Calculated properties

formula	symmetry	case	functional	remark	result	lab value
monoclinic InSe	No. 12	under uniaxial strain of +2% in the [100] direction	HSE06+D3	-	a-axis length 11.75 Å; lattice parameter b 4.075 Å; c-axis lattice parameter 4.938 Å; density 5.801 g/cc; average distance from each atom to its closest neighbor 2.672 Å; shortest bond length from Se to its first coordination sphere 2.672 Å	unstrained InSe (phase not stated): density = 5560 kg/m³
hexagonal ordered Cd2PdGa0.5Al0.5	No. 187	biaxial ε_∥ = -2.4%, (0001) plane	r2SCAN-L	-	volume 18.3 Å3/atom	-
orthorhombic RuYO3	No. 62	-	WC	doubtful: it includes the strain energy of another functional's geometry	E_f -2.37 eV/atom	-
cubic FeBa2H6	No. 225	-	r2SCAN	doubtful	CBM effective mass 1.25 m₀	-
tetragonal ordered AuIn0.5Ga0.5Te2	No. 121	-	PBEsol	-	bulk elastic modulus 52 GPa	-
tetragonal NbAs	No. 109	[001]–[110] shear strain: +1.12%	HSE06	-	total energy per atom referenced to zero strain 0.432 meV per atom; τ_shear 0.792 GPa	-
tetragonal GaNi2Mn	No. 123	-	HISS	-	D(E) averaged from about 0.2 eV below to about 0.2 eV above E_F 0.278 states/eV per atom; spin polarisation near the Fermi level -10.18 %; largest single-site spin moment (m_max) 4.130 Bohr magnetons	GaNi2Mn (tetragonal martensite): ordered moment = 2.83 μB (for Mn, extrapolated to 0 K by fit, polarised neutron scattering)
trigonal TiZrHfSe6	No. 149	biaxial ε_∥ = +0.5%, (0001) plane	HSE06+D3	-	computed minimum direct band gap 1.410 eV; total energy per atom referenced to zero strain 0.440 meV per atom; average in-plane normal stress (+ tensile, − compressive) 0.692 GPa	-
rhombohedral TaLi7O6	No. 146	-	DD-r2SCANH	-	computed band gap E_g 7.58 eV	-
tetragonal Ag5F4Br	No. 87	-	HSE06	doubtful: it includes the strain energy of another functional's geometry	E_f -0.97 eV/atom	-
tetragonal AlCuSiO4	No. 82	-	HSE06	-	computed band gap E_g 2.95 eV	-
monoclinic Ge2H2Cl4	No. 14	-	HSE06+D3(BJ)	-	computed minimum direct band gap 5.429 eV	-
trigonal Sn3S2Se4	No. 156	-	SCAN	doubtful: it includes the strain energy of another functional's geometry	E_f -0.38 eV/atom	-
monoclinic ordered In0.5Al0.5Se	No. 15	-	SevenNet-l3i5 (machine-learned potential)	doubtful: it relaxed to a cell whose proportions differ from the given one's by over 8%	volume 27.7 Å3/atom	-
monoclinic ordered ZrPtSe2.5Te1.5	No. 6	under uniaxial strain of +0.8% in the [100] direction	rev-vdW-DF2	-	D(E) averaged from about 0.4 eV below to about 0.4 eV above E_F 0.285 states/eV per atom; total energy per atom referenced to zero strain 0.364 meV per atom; uniaxial stress (tension positive) 0.594 GPa	-
RhSnTe	P21/c	-3% biaxial strain in the (010) plane	MACE-MPA-0 (machine-learned potential)	-	total energy per atom referenced to zero strain 20.18 meV per atom; average in-plane normal stress (+ tensile, − compressive) -4.905 GPa	-
monoclinic ordered Ga1.5Al0.5NSb	No. 6	-	SCAN+rVV10	-	reflectance at 589 nm 52.41 %; n(589 nm) 2.091; 589 nm extinction coefficient 2.832; n(193 nm) 1.327; 193 nm extinction coefficient 1.996	-
tetragonal Al3Pt4MgCa2	No. 115	-	TASK	-	D(E) averaged from about 0.2 eV below to about 0.2 eV above E_F 0.387 states/eV per atom	-
rhombohedral ScLaP2	No. 166	-	r2SCAN+rVV10	-	D(E) averaged from about 0.2 eV below to about 0.2 eV above E_F 0.091 states/eV per atom	-
IAtCl2	P-1	at 1.5 GPa	HSE06+D3	-	a-axis length 5.350 Å; lattice parameter b 5.654 Å; c-axis lattice parameter 9.119 Å; density 5.141 g/cc; average distance from each atom to its closest neighbor 2.553 Å; shortest bond length from I to its first coordination sphere 2.429 Å	-
UCo2Si2	Fmmm	-	PBEsol	-	d_max from Si to its first coordination shell 2.342 Å	-
tetragonal WV2HfO10	No. 75	at a pressure of 10 GPa	AM05	-	computed minimum direct band gap 1.019 eV	-
hexagonal Sc2Mg2O5	No. 194	under uniaxial strain of -1.5% in the [1-100] direction	HSE06+BSE	-	electron–hole binding energy of the lowest direct excitonic state 0.637 eV; index of refraction n at a wavelength of 589 nm accounting for electron-hole attraction 1.973	-
MgLaNi2Ga2	P-3m1	+0.8% biaxial strain in the (0001) plane	r2SCAN	-	a-axis length 4.236 Å; c-axis lattice parameter 7.012 Å; density 6.401 g/cc; average distance from each atom to its closest neighbor 2.603 Å; shortest bond length from Mg to its first coordination sphere 2.645 Å; d_max from Mg to its first coordination shell 2.836 Å	-